Calculated properties

An ordered alloy formed by replacing 1 out of every 16 Cu atoms with Y in Cu [Fm-3m] (Cu15Y, neutral, Im-3m symmetry) was studied in RPBE, where its mean a-axis lattice parameter in terms of the host cell equals 3.782 angstrom.

Within G0W0@ωB97X-D3(BJ)//ωB97X-D3(BJ), gaseous Mo(CNMe) (name: (methyl isocyanide)molybdenum) (remark: not checked against measurements; a ground state's spin is unsure) is found to have a negative of the energy of occupied level 7 relative to vacuum, counted from the highest, degenerate levels grouped of 11.2 eV, a negative of the energy of occupied level 8 relative to vacuum, counted from the highest, degenerate levels grouped of 11.3 eV, a negative of the energy of occupied level 9 relative to vacuum, counted from the highest, degenerate levels grouped of 13.2 eV, a negative of the energy of occupied level 10 relative to vacuum, counted from the highest, degenerate levels grouped of 14.9 eV, a negative of the energy of occupied level 11 relative to vacuum, counted from the highest, degenerate levels grouped of 16.8 eV and a negative of the energy of occupied level 12 relative to vacuum, counted from the highest, degenerate levels grouped of 22.7 eV.

Within harmonic transition-state theory on optB88-vdW//rev-vdW-DF2, the reaction Ru(hfac)2(CO)2* → Ru(hfac)(CO)2* + hfac* on Ru(0001) precovered with 0.6 hfac per nm² (1.59 nm² cell, hfac: hexafluoroacetylacetonate) (remark: the same calculation in rev-vdW-DF2 missed its lab check on clean surfaces' barriers; any barrier to entering the layer is left out; DFT didn't follow the whole path; may be too fast, as any rise to the separated fragments isn't counted) is found to have a log10 of the reactive sticking coefficient at 300 °C, neglecting site blocking by the layer of 0.0.

EtSH adsorbed on Ge(100)-(2×1), with one SH and one H on each dimer, and every SH on the same side of the row (molecularly adsorbed at 0.78 per nm²) was studied in r²SCAN+rVV10, where its surface deformation energy equals 0.01 eV, its adsorbate distortion energy equals 0.00 eV, its interaction energy of the strained adsorbate and surface in the distortion/interaction analysis equals -0.44 eV and its dispersion component of the adsorption energy from the nonlocal correlation functional equals -0.23 eV.